Calculations on Y2IrSn2 [C2/m] with r2SCAN yield a plasma energy of 2.83 eV, an rms band velocity at the Fermi level of 4.10 ×10⁵ m/s, a ρλ of 27.3 ×10⁻¹⁶ Ω m², a smallest principal plasma frequency of 2.27 eV, a largest intraband plasma frequency of 3.47 eV and a ρ0λ along the best axis of 20.0 ×10⁻¹⁶ Ω m².
With r2SCAN, we obtain for CoPdGa2 [P4/mmm] a plasma energy of 6.13 eV, an rms band velocity at the Fermi level of 7.84 ×10⁵ m/s, a ρλ of 10.9 ×10⁻¹⁶ Ω m², a smallest principal plasma frequency of 5.43 eV, a largest intraband plasma frequency of 6.44 eV and a ρ0λ along the best axis of 9.76 ×10⁻¹⁶ Ω m².
With r2SCAN, we obtain for Sr2Au3Ge [Pmm2] a plasma energy of 4.13 eV, an rms band velocity at the Fermi level of 6.86 ×10⁵ m/s, a ρλ of 20.8 ×10⁻¹⁶ Ω m², a smallest principal plasma frequency of 3.82 eV, a largest intraband plasma frequency of 4.34 eV and a ρ0λ along the best axis of 18.7 ×10⁻¹⁶ Ω m².
With r2SCAN+rVV10, we obtain for Cs2Ni2RhS4 [Fmmm] a plasma energy of 0.32 eV, an rms band velocity at the Fermi level of 0.72 ×10⁵ m/s, a ρλ of 375 ×10⁻¹⁶ Ω m², a smallest principal plasma frequency of 0.11 eV, a largest intraband plasma frequency of 0.48 eV and a ρ0λ along the best axis of 182 ×10⁻¹⁶ Ω m².
Calculations on RbMnTc2O8 [P-3] with r2SCAN yield a plasma energy of 0.82 eV, an rms band velocity at the Fermi level of 0.97 ×10⁵ m/s, a ρλ of 77.0 ×10⁻¹⁶ Ω m², a smallest principal plasma frequency of 0.54 eV, a largest intraband plasma frequency of 0.93 eV and a ρ0λ along the best axis of 63.3 ×10⁻¹⁶ Ω m².
With r2SCAN, we obtain for Ca2Cu3P4 [Ibam] a plasma energy of 3.30 eV, an rms band velocity at the Fermi level of 5.90 ×10⁵ m/s, a ρλ of 28.1 ×10⁻¹⁶ Ω m², a smallest principal plasma frequency of 3.03 eV, a largest intraband plasma frequency of 3.74 eV and a ρ0λ along the best axis of 23.0 ×10⁻¹⁶ Ω m².
Calculations on NbRhPd2 [P4/mmm] with r2SCAN yield a plasma energy of 3.37 eV, an rms band velocity at the Fermi level of 4.86 ×10⁵ m/s, a ρλ of 26.0 ×10⁻¹⁶ Ω m², a smallest principal plasma frequency of 3.34 eV, a largest intraband plasma frequency of 3.41 eV and a ρ0λ along the best axis of 24.0 ×10⁻¹⁶ Ω m².
Calculations on Ca4Au5Zn2 [P2/m] with r2SCAN yield a plasma energy of 4.46 eV, an rms band velocity at the Fermi level of 6.57 ×10⁵ m/s, a ρλ of 17.7 ×10⁻¹⁶ Ω m², a smallest principal plasma frequency of 3.91 eV, a largest intraband plasma frequency of 4.86 eV and a ρ0λ along the best axis of 15.8 ×10⁻¹⁶ Ω m².
With r2SCAN, we obtain for Sr2AgGa [P4/mmm] a plasma energy of 4.35 eV, an rms band velocity at the Fermi level of 5.52 ×10⁵ m/s, a ρλ of 15.6 ×10⁻¹⁶ Ω m², a smallest principal plasma frequency of 4.11 eV, a largest intraband plasma frequency of 4.47 eV and a ρ0λ along the best axis of 14.8 ×10⁻¹⁶ Ω m².
With r2SCAN+rVV10, we obtain for Y6CuTe2 [P-62m] a plasma energy of 2.17 eV, an rms band velocity at the Fermi level of 2.53 ×10⁵ m/s, a ρλ of 28.0 ×10⁻¹⁶ Ω m², a smallest principal plasma frequency of 1.39 eV, a largest intraband plasma frequency of 3.20 eV and a ρ0λ along the best axis of 13.7 ×10⁻¹⁶ Ω m².
Calculations on Nb3Ru4Zn [I4/mmm] with r2SCAN yield a plasma energy of 3.08 eV, an rms band velocity at the Fermi level of 3.58 ×10⁵ m/s, a ρλ of 20.5 ×10⁻¹⁶ Ω m², a smallest principal plasma frequency of 1.97 eV, a largest intraband plasma frequency of 3.51 eV and a ρ0λ along the best axis of 15.9 ×10⁻¹⁶ Ω m².
Calculations on Sc2Mn3 [Cmce] with r2SCAN yield a plasma energy of 1.71 eV, an rms band velocity at the Fermi level of 1.48 ×10⁵ m/s, a ρλ of 26.8 ×10⁻¹⁶ Ω m², a smallest principal plasma frequency of 1.46 eV, a largest intraband plasma frequency of 2.08 eV and a ρ0λ along the best axis of 18.7 ×10⁻¹⁶ Ω m².